{"compound": "SbAs", "space_group": "R-3m", "method": "r2SCAN+rVV10", "E_exf per unit area [meV Å⁻²]": 20.1, "exfoliation energy [meV/atom]": 143, "rigid-layer exfoliation energy [meV Å⁻²]": 31.4}